DFT results

compound  space group  functional  density [g/cm3]  decomposition energy (negative if stable) [meV atom⁻¹]  E_coh [eV per atom]
Li2Pb2O5  P21/m  GGA-PBE  6.73  16  3.94